DFT results

Formula & Symmetry & Theory & Remark & Highest Γ-point phonon frequency [1/cm] \\
\hline
tetragonal MnFeCo & I4mm, tetragonal & MEAM (force field) & without LO-TO splitting & 280 \\
tetragonal TaW2Mo2 & I4/mmm, tetragonal & SevenNet-0 (machine-learned potential) & without LO-TO splitting & 185 \\